Computed values

Formula & Space group & Functional & Remark & Energy of formation [eV per atom] \\
\hline
Ti2NO & R-3m & BLYP & doubtful: it includes the strain energy of another functional's geometry & -2.09 \\